Calculated properties

According to r2SCAN, a (112̄0) slab of YTaN₂ (No. 194) (film thickness 6.3 Å) has a mean distance to the nearest neighbour of 2.114 Å, a distance between the film's outermost nuclei of 5.200 Å and a shortest distance between two atoms of 1.954 Å.
At the PBEsol level, a (100) slab of UNCl (No. 129) (film thickness 11.4 Å) shows a mean distance to the nearest neighbour of 2.418 Å, a distance between the film's outermost nuclei of 9.587 Å and a shortest distance between two atoms of 2.115 Å.
According to HSE06, a (100) slab of FrCuO₂ (No. 63) (film thickness 5.5 Å) has a mean distance to the nearest neighbour of 2.084 Å, a distance between the film's outermost nuclei of 3.588 Å and a shortest distance between two atoms of 1.810 Å.
At the HSE06 level, a (110) slab of Cs₂Ga₂As₂O (No. 12) (film thickness 7.6 Å) shows a mean distance to the nearest neighbour of 2.383 Å, a distance between the film's outermost nuclei of 7.564 Å and a shortest distance between two atoms of 1.815 Å.
According to r2SCAN, a (101̄0) slab of Y₆RuGa₂ (No. 189) (film thickness 6.7 Å) has a mean distance to the nearest neighbour of 2.941 Å, a distance between the film's outermost nuclei of 5.341 Å and a shortest distance between two atoms of 2.897 Å.
At the r2SCAN level, a (100) slab of Zr₄NbN₄ (No. 87) (film thickness 10.6 Å) shows a mean distance to the nearest neighbour of 2.164 Å, a distance between the film's outermost nuclei of 9.958 Å and a shortest distance between two atoms of 2.066 Å.
At the r2SCAN level, a (110) slab of Ca₅Zn₄Ge (No. 123) (film thickness 10.1 Å) shows a mean distance to the nearest neighbour of 3.011 Å, a distance between the film's outermost nuclei of 8.143 Å and a shortest distance between two atoms of 2.968 Å.
According to HSE06, a (100) slab of Cd₂SnSiP₄ (No. 82) (film thickness 11.5 Å) has a mean distance to the nearest neighbour of 2.360 Å, a distance between the film's outermost nuclei of 11.46 Å and a shortest distance between two atoms of 2.233 Å.
At the PBEsol level, a (110) slab of MnPd₃Al₄ (No. 123) (film thickness 8.4 Å) shows a mean distance to the nearest neighbour of 2.550 Å, a distance between the film's outermost nuclei of 6.594 Å and a shortest distance between two atoms of 2.470 Å.
According to PBEsol, a (010) slab of La₂FeGe₄ (No. 38) (film thickness 8.7 Å) has a mean distance to the nearest neighbour of 2.549 Å, a distance between the film's outermost nuclei of 6.956 Å and a shortest distance between two atoms of 2.227 Å.
At the HSE06 level, a (112̄0) slab of Sr₂AsI (No. 166) (film thickness 9.1 Å) shows a mean distance to the nearest neighbour of 3.089 Å, a distance between the film's outermost nuclei of 6.878 Å and a shortest distance between two atoms of 2.965 Å.
According to r2SCAN, a (112̄0) slab of Nb₂VWC₃ (No. 160) (film thickness 7.7 Å) has a mean distance to the nearest neighbour of 2.052 Å, a distance between the film's outermost nuclei of 6.460 Å and a shortest distance between two atoms of 1.924 Å.
According to HSE06, a (112̄0) slab of Ba₂CdZnO₂S₂ (No. 156) (film thickness 8.2 Å) has a mean distance to the nearest neighbour of 2.193 Å, a distance between the film's outermost nuclei of 6.507 Å and a shortest distance between two atoms of 1.839 Å.
At the r2SCAN level, a (100) slab of MgAg₈In₂ (No. 12) (film thickness 13.9 Å) shows a mean distance to the nearest neighbour of 2.863 Å, a distance between the film's outermost nuclei of 13.63 Å and a shortest distance between two atoms of 2.840 Å.
According to r2SCAN, a (110) slab of Pd₂NiAu (No. 123) (film thickness 5.9 Å) has a mean distance to the nearest neighbour of 2.599 Å, a distance between the film's outermost nuclei of 4.119 Å and a shortest distance between two atoms of 2.479 Å.
According to HSE06+D3, a two-dimensional (2D) nanosheet of As₂O₃ (No. 5) (4L) has a mean distance to the nearest neighbour of 1.774 Å, a height between the outermost atoms of 15.57 Å and a mean spacing of the layers of 4.647 Å.